According to r²SCAN+rVV10, CaLu2Te4 (R-3m, rhombohedral) has a G of 19 GPa and a Young's modulus E of 47 GPa.
At the r²SCAN+rVV10, against HSE06's band edges level, a H interstitial in YSnO2F (P4/nmm, tetragonal) shows a donor ionization energy of 1.70 eV, an acceptor ionisation energy (EA − EV) of 1.18 eV, a distance of the deepest charge transition level from the closer band edge of 1.18 eV and a ΔE_form(H_i, q = +1) at the VBM of 0.66 eV.
According to r2SCAN, YAl3O6 (C2/c) has a theoretical bandgap energy of 5.2 eV.
At the r2SCAN level, CsTi18Ga6C9O6 (P-31m, trigonal) shows a total magnetic moment per atom of 0.0 μ_B/atom.
According to r²SCAN+rVV10, niobium(IV) chloride (C2/m, monoclinic) has a heat of formation of -1.6 eV per atom. In experiments on NbCl4 (C2/m), the formation enthalpy is -694.5 kJ/mol (298 K).
According to r2SCAN, the (100) surface plane of lithium borocarbide (Cmce, orthorhombic) has a surface energy σ of 0.5 J m⁻².
According to HSE06, BiIn3Te2 (I4/mmm, tetragonal) has a theoretical bandgap energy of 0.0 eV.
At the r²SCANh level, Li4Mg2GeSe2 (P-3m1, trigonal) shows a theoretical bandgap energy of 1.2 eV.
At the r2SCAN level, HfTi3N4 (Cmmm) shows a compression modulus of 285 GPa.
According to r2SCAN, the (001) surface plane of Y4BiSe4 (I4/m, tetragonal) (remark: on (001), next to Bi and Y) has a r²SCAN barrier height Eb for dissociative chemisorption of gaseous H2 of 1.11 eV, an Ea(H2* dissociation, r2SCAN) of 1.30 eV, a TS energy for H2 bond scission calculated with the r2SCAN meta-GGA of 1.11 eV and a DFT-r2SCAN energy of side-by-side H2 dissociation products of 1.04 eV.
According to r2SCAN, the (110) surface plane of Pd5Ge3 (C2/c, monoclinic) has an E_vac − EF of 4.7 eV.
According to r2SCAN, the (0001) surface plane of ZrSnO3 (R-3, rhombohedral) has an IP of 5.4 eV.
According to PBEsol, CoBe4Si (F-43m, cubic) has a G of 137 GPa and a Young's modulus E of 319 GPa.
According to r2SCAN, barium metatantalate (P4/m, tetragonal) has a mass density of 7.88 g/cm^3 and an E_coh per atom of 7.16 eV per atom. In the lab, BaTa2O6 (hexagonal, P6/mmm) shows a density of 7.65 g/cm³ (experimental density).
At the PET-MAD, on structures that it relaxed and DFT didn't level, the (110) surface plane of TiTa2V2O10 (P-42_1m, tetragonal) (remark: on (110), next to O and V) shows a MLIP energy of adjacent coadsorbed H2 fragments (MLIP-relaxed structures) of 0.92 eV.
According to HSE06, Ca4ZnO5 (I4/m, tetragonal) has a theoretical minimum direct band gap of 4.94 eV.